Simulation summary

Task: estimate the rev-vdW-DF2 result for the band of the symmetric C-H stretch of CH2 bonded to C and N (the lower in wavenumber of 2 such; one mode per cell) at the reacting site after the step Hf(NEtMe)4 → Hf(NEtMe)3* + NEtMe* on pristine Si(100) in the p(2×2) asymmetric-dimer structure (in-plane cell area of 1.2 nm²) (remark: not checked against measurements; the product may have lower forms).
Answer: infrared intensity (per cell, field normal to the surface) 14 km/mol